| formula | case | method | remark | ¹⁷O C_Q [MHz] | asymmetry parameter η of the electric field gradient tensor |
|---|---|---|---|---|---|
| amorphous-phase InGaZnO<sub>4</sub> | O atom (bonded to 2 In and 2 Zn; 3.79 Å from the defect) at an O vacancy (charge +2; the missing O was bonded to 1 In and 2 Zn; nearest metals In at 2.2 Å, Zn at 2.4 Å, Zn at 2.5 Å, Ga at 2.7 Å and Ga at 2.8 Å) | r²SCAN | such values missed their lab check; a learned potential made the glass | 3.29 | 0.20 |